Computed values

Formula  Symmetry  Theory  Result
orthorhombic Al1 Ba1 H5  Pna2_1, orthorhombic  HSE  computed lowest direct bandgap 3.80 eV; computed band-gap energy (incl. SOC) 3.65 eV
orthorhombic Gd1 K1 O8 Te2  Cmcm, orthorhombic  HSE  computed lowest direct bandgap 3.77 eV; computed band-gap energy (incl. SOC) 3.42 eV
tetragonal Mn1 O4 Zn3  I-42m, tetragonal  r²SCAN+U  AFM ordering temperature (T_N) 3.4 K; mean-field ordering temperature 9.0 K; Curie–Weiss temperature -0.48 K; magnon bandwidth W 1.4 meV; maximum spin-wave velocity 0.38 km/s
BaCaPt2Sn2  P-3m1  HSE  computed E_g 0.00 eV